Computed values

Calculations on Cu2GeS2Se [Imm2] with r²SCAN yield a lattice constant a of 3.830 Å, a lattice constant b of 11.26 Å and a lattice constant c of 5.379 Å. Calculations on La2MnIr3 [R-3m] with r²SCAN yield a lattice constant a of 5.642 Å and a lattice constant c of 12.46 Å. With r²SCAN, we obtain for HgZn2STe2 [P3m1] a lattice constant a of 4.257 Å and a lattice constant c of 10.57 Å. Calculations on a Pb-on-Sn substitution in ilmenite-type CaSnO3 (1/8 substitution) with r²SCAN yield a lattice constant a of 5.528 Å, a lattice constant c of 15.30 Å, a mean distance from the doped site to its 6 nearest neighbours of 2.187 Å and a change in volume per atom of 0.985 %. With r²SCAN, we obtain for an Au-on-Pt substitution (next to 2 Fe, 7 Pd and 3 Pt) in Fe2Pt5Pd5 [C2/m] (1/15 substitution) a lattice constant a of 11.66 Å, a lattice constant b of 3.876 Å, a lattice constant c of 8.754 Å, a mean distance from the doped site to its 12 nearest neighbours of 2.787 Å and a change in volume per atom of 0.408 %. With r²SCAN, we obtain for a Ta-on-Sc substitution (next to 2 In, 2 Mg and 8 Sc) in MgSc6In [P4/mmm] (1/24 substitution) a lattice constant a of 4.522 Å, a lattice constant c of 9.124 Å, a mean distance from the doped site to its 12 nearest neighbours of 3.117 Å and a change in volume per atom of -1.455 %. With r²SCAN, we obtain for Cl substituting for N (site 4 of 4) in Ti5Ta3N4 [P4mm] (1 in 16) a lattice constant a of 3.099 Å, a lattice constant c of 16.02 Å, a mean distance from the doped site to its 6 nearest neighbours of 2.423 Å and a change in volume per atom of 1.893 %. With PBEsol, we obtain for a thin (10-10)-oriented layer of Sr2RhGa6 (approximately 10 Å thick, indexed in the unit cell of the ordered structure) a lattice constant a of 5.771 Å, a lattice constant b of 5.996 Å, a mean distance to the nearest neighbour of 2.685 Å and a height between the outermost atoms of 9.043 Å. With r²SCAN, we obtain for Cl substituting for Te in CaLaCuSe2Te [Cmcm] (1 in 6) a lattice constant a of 4.137 Å, a lattice constant b of 13.74 Å, a lattice constant c of 11.66 Å, a mean distance from the doped site to its 2 nearest neighbours of 3.022 Å and a change in volume per atom of -1.165 %. Calculations on Sn substituting for As (site 2 of 2) in In4As3Sb [I-42m] (1 in 12) with r²SCAN yield a lattice constant a of 6.228 Å, a lattice constant c of 12.59 Å, a mean distance from the doped site to its 4 nearest neighbours of 2.791 Å and a change in volume per atom of 1.356 %. Calculations on CsNa2H2F [Immm] with r²SCAN yield a lattice constant a of 4.146 Å, a lattice constant b of 4.580 Å and a lattice constant c of 11.75 Å. Calculations on a Zn-on-Ga substitution in Ti2Ni4CdGa [P4/mmm] (1/4 substitution) with r²SCAN yield a lattice constant a of 4.225 Å, a lattice constant c of 5.922 Å, a mean distance from the doped site to its 8 nearest neighbours of 2.565 Å and a change in volume per atom of -0.150 %. Calculations on LiAuBr2 [R-3m] with PBEsol yield a lattice constant a of 3.955 Å, a lattice constant c of 22.86 Å, a density of 5.852 g/cm³, a mean distance to the nearest neighbour of 2.479 Å and a mean distance from Li to its 6 nearest neighbours of 2.676 Å. Calculations on LiScTi2O6 [R3] with HSE06 yield a lattice constant a of 5.127 Å and a lattice constant c of 13.66 Å. Calculations on elpasolite K2NaCrF6 with HSE06 yield a lattice constant a of 8.315 Å, a density of 3.087 g/cm³, a mean distance to the nearest neighbour of 2.150 Å and a shortest distance between two atoms of 1.908 Å. In the lab, it shows a = 8.275 Å (elpasolite). Calculations on Sb substituting for Se in CuAl2Se4 [P-42m] (1 in 16) with r²SCAN yield a lattice constant a of 5.344 Å, a lattice constant c of 5.811 Å, a mean distance from the doped site to its 3 nearest neighbours of 2.676 Å and a change in volume per atom of 1.305 %. With r²SCAN, we obtain for BaSc2As2 [I4/mmm] a lattice constant a of 4.439 Å, a lattice constant c of 13.78 Å, a density of 4.613 g/cm³, a mean distance to the nearest neighbour of 2.906 Å and a shortest distance between two atoms of 2.718 Å. Calculations on ScBN2 [P3m1] with HSE06 yield a lattice constant a of 3.080 Å, a lattice constant c of 4.939 Å, a density of 3.429 g/cm³, a mean distance to the nearest neighbour of 1.688 Å and a shortest distance between two atoms of 1.465 Å. Calculations on a C-on-S substitution in PtS [P4_2/m] (1/16 substitution) with HSE06 yield a lattice constant a of 6.387 Å, a lattice constant c of 6.601 Å, a mean distance from the doped site to its 4 nearest neighbours of 2.189 Å and a change in volume per atom of -1.352 %. With r²SCAN, we obtain for B5N2PAs2 [Cm] a lattice constant a of 10.01 Å, a lattice constant b of 3.066 Å and a lattice constant c of 7.480 Å. With r²SCAN, we obtain for Ti substituting for Ta in Ta2W3Mo2 [C2/m] (1 in 8) a lattice constant a of 4.543 Å, a lattice constant b of 3.180 Å, a lattice constant c of 15.92 Å, a mean distance from the doped site to its 8 nearest neighbours of 2.778 Å and a change in volume per atom of -0.363 %. With r²SCAN, we obtain for Pd2Sn3 [P6_3/mmc] a lattice constant a of 4.351 Å, a lattice constant c of 13.13 Å, a density of 8.781 g/cm³, a mean distance to the nearest neighbour of 2.732 Å and a shortest distance between two atoms of 2.699 Å. Calculations on a Pd-on-Pb substitution (6-fold site) in minium (Pb3O4) (1/12 substitution) with HSE06 yield a lattice constant a of 8.863 Å, a lattice constant c of 6.495 Å, a mean distance from the doped site to its 6 nearest neighbours of 2.008 Å and a change in volume per atom of -3.547 %. With r²SCAN, we obtain for a W-on-Sc substitution in ScZn2 [P-62m] (1/9 substitution) a lattice constant a of 7.097 Å, a lattice constant c of 3.408 Å, a mean distance from the doped site to its 11 nearest neighbours of 2.796 Å and a change in volume per atom of -2.619 %.